With r2SCAN, we obtain for a freestanding 1.1 nm (100) film of CoSi (space group P2_13, No. 198) (20 atomic layers, both faces Co/Si-terminated and cut 0.87 Å above the next Co/Si layer) (remark: not checked against measurements; magnetic here, unlike the bulk, perhaps spuriously) an energy per atom relative to the bulk crystal at 0 K of 0.244 eV atom⁻¹ and a surface excess energy based on nominal area at 0 K of 2.03 J m-2.

With r2SCAN+rVV10, we obtain for germanium-doped ZrO2 in the polar Pca2_1 phase, Ge on 9.38% of cation sites (stress-free, one quasi-random Zr29Ge3O64 cell) (remark: the polar phase is strongly distorted) a V/N_cation of 33.77 Å3 and an average polar anion displacement relative to the fluorite structure of 0.199 Å.